Computed values

Formula, Case, Method, Remark, Estimated asymptotic outward kinetic energy of Mo for an initial recoil energy of 10.45 eV [eV], Estimated asymptotic outward kinetic energy of Mo for an initial recoil energy of 11.03 eV [eV], Estimated asymptotic outward kinetic energy of Mo for an initial recoil energy of 12.3 eV [eV]
clean Mo(110) + 4.8 N/nm², "recoil ejection of Mo from the surface, kick along the outward normal to Mo, 10 Mo-Mo and 2 Mo-N bonds to the surface, 0.94 Å below the highest atom, 0.84 nm² cell at 0 K", r²SCAN molecular dynamics, not checked against measurements, 0.18, 1.11, 3.02